With DFT (r2SCAN), we obtain for In2AlPd9 (space group Immm, No. 71) (+0.8% biaxial strain in the (001) plane) a longest distance from In to its first shell of neighbours of 2.893 Å and a strain normal to the (001) plane of -1.051 %. Calculations on InAuPd4 (space group C2/m, No. 12) (at 6 GPa) with DFT (r2SCAN) yield a longest distance from In to its first shell of neighbours of 2.847 Å and a change in volume of -3.316 %. Calculations on wolframite-type VInO4 (space group P2/c, No. 13) (+3% biaxial strain in the (001) plane) with DFT (r2SCAN) yield a longest distance from In to its first shell of neighbours of 2.407 Å and a strain normal to the (001) plane of -2.431 %. Calculations on In2ScYN4 (space group C2/m, No. 12) (-2.4% biaxial strain in the (001) plane) with DFT (r2SCAN) yield a longest distance from In to its first shell of neighbours of 2.512 Å and a strain normal to the (001) plane of 2.031 %.